Simulation summary

At the HSE06 level, a Se antisite on the Zn site in trigonal ordered Cd0.5Zn0.5Se (P3m1) (remark: further charges may be stable) shows a (0/+) donor level above the valence band of 0.21 eV, a (0/+) donor level below the conduction band of 1.55 eV, a (2-/0) transition level above the valence band of 1.55 eV and a (2-/0) transition level below the conduction band of 0.21 eV.
According to HSE06, B replacing Si in trigonal Tb2SiCl2 (P-3m1) (remark: 4f levels left out) has a (-/0) acceptor level above the valence band of 0.03 eV and a (-/0) acceptor level below the conduction band of 0.16 eV.
According to r2SCAN with HSE06 band edges, a vacant Mg site in orthorhombic ordered Mg0.5Zn0.5O (Pmc21) has a (2-/-) double acceptor level above the valence band of 2.27 eV and a (2-/-) double acceptor level below the conduction band of 1.58 eV.
According to HSE06, F replacing S in tetragonal Zn2OS (I-42d) has a (0/+) donor level above the valence band of 2.53 eV and a (0/+) donor level below the conduction band of 0.03 eV.
According to HSE06, an O interstitial in anatase TiO2 (remark: further charges may be stable) has a (2+/3+) triple donor level above the valence band of 1.05 eV, a (2+/3+) triple donor level below the conduction band of 2.62 eV, a (0/2+) transition level above the valence band of 1.31 eV, a (0/2+) transition level below the conduction band of 2.35 eV, a (2-/0) transition level above the valence band of 2.93 eV and a (2-/0) transition level below the conduction band of 0.74 eV.
According to r2SCAN with HSE06 band edges, Er replacing Na in tetragonal KNaSmTaO5 (P4/nmm) (remark: further charges may be stable; 4f levels left out) has a (+/2+) double donor level above the valence band of 4.14 eV, a (+/2+) double donor level below the conduction band of 0.94 eV, a (0/+) donor level above the valence band of 4.47 eV and a (0/+) donor level below the conduction band of 0.60 eV.
At the r2SCAN level, a pair made of B replacing Si and B replacing Si in 4H-SiC (P63mc) shows a (-/0) acceptor level above the valence band of 0.58 eV and a (2-/-) double acceptor level above the valence band of 0.82 eV.
At the DD-RSH-CAM level, Mg replacing In in chalcopyrite-ordered In0.5Ga0.5As shows a (-/0) acceptor level above the valence band of 0.02 eV and a (-/0) acceptor level below the conduction band of 0.97 eV.
According to r2SCAN+rVV10 with HSE06 band edges, a Ti interstitial in monoclinic Ba2TiS4 (P21/m) has a (0/+) donor level above the valence band of 2.66 eV, a (0/+) donor level below the conduction band of 0.64 eV, a (-/0) acceptor level above the valence band of 3.01 eV and a (-/0) acceptor level below the conduction band of 0.29 eV.
At the r2SCAN with HSE06 band edges level, interstitial Ba in BaHfF6 (Cmme) (remark: further charges may be stable) shows a (+/2+) double donor level above the valence band of 7.71 eV, a (+/2+) double donor level below the conduction band of 1.82 eV, a (0/+) donor level above the valence band of 7.86 eV and a (0/+) donor level below the conduction band of 1.66 eV.
According to r2SCAN with HSE06 band edges, interstitial H in orthorhombic CaAgSb (Pnma) has a (-/0) acceptor level above the valence band of 0.01 eV and a (-/0) acceptor level below the conduction band of 0.41 eV.
According to DD-RSH-CAM, a vacant H site in tetragonal Cs3ZnH5 (I4/mcm) (site 4c at 0 0 0) (remark: further charges may be stable) has a (0/+) donor level above the valence band of 3.11 eV, a (0/+) donor level below the conduction band of 2.00 eV, a (-/0) acceptor level above the valence band of 5.08 eV and a (-/0) acceptor level below the conduction band of 0.02 eV.
At the r2SCAN with HSE06 band edges level, C replacing As in AlAs shows a (-/0) acceptor level above the valence band of 0.10 eV and a (-/0) acceptor level below the conduction band of 2.00 eV.
According to r2SCAN with HSE06 band edges, Al replacing Zn in orthorhombic ZnBe2S3 (Fdd2) (remark: further charges may be stable) has a (-/+) transition level above the valence band of 3.76 eV and a (-/+) transition level below the conduction band of 0.34 eV.
At the HSE06 level, Cl on O's site in Sn7GeO16 (Immm) (site 8l at 0 0.19 0.38) shows a (0/+) donor level above the valence band of 2.81 eV and a (0/+) donor level below the conduction band of 0.02 eV.
According to HSE06, Li replacing Zn in orthorhombic CdZn4Te4Se (Imm2) (site 4d at 0 0.4 0.03) has a (-/0) acceptor level above the valence band of 0.04 eV and a (-/0) acceptor level below the conduction band of 1.98 eV.